First-principles data

With HSE06, we obtain for Zn on Y's site in cubic Y2O3 (space group Ia-3) (charge 0, spin 1/2, on the Y site with 6 O at a mean 2.28 Å, about C1 symmetry, nucleus: Y with 6 O at 2.23 to 2.37 Å, 2.37 Å from the atom with the most spin) (remark: a lower, rearranged state exists; the isotropic part lacks core polarization) a smallest-magnitude principal value of the ⁸⁹Y hyperfine tensor of 4.92 MHz, a ⁸⁹Y principal hyperfine coupling constant (intermediate in magnitude) of 5.02 MHz and a largest-magnitude principal component of A(⁸⁹Y) of 5.56 MHz.